Compound; Case; Functional; Binding energy of the occupied level numbered 1 from the HOMO, degenerate sets counted once [eV]; Binding energy of the occupied level numbered 2 from the HOMO, degenerate sets counted once [eV]; Binding energy of the occupied level numbered 3 from the HOMO, degenerate sets counted once [eV]; Binding energy of the occupied level numbered 4 from the HOMO, degenerate sets counted once [eV]; Binding energy of the occupied level numbered 5 from the HOMO, degenerate sets counted once [eV]; Binding energy of the occupied level numbered 6 from the HOMO, degenerate sets counted once [eV]
gaseous BH3(py); name: trihydrido(pyridine)boron; G0W0@ωB97X-D3(BJ)//ωB97X-D3(BJ); 9.9; 10.5; 10.6; 11.9; 12.2; 14.0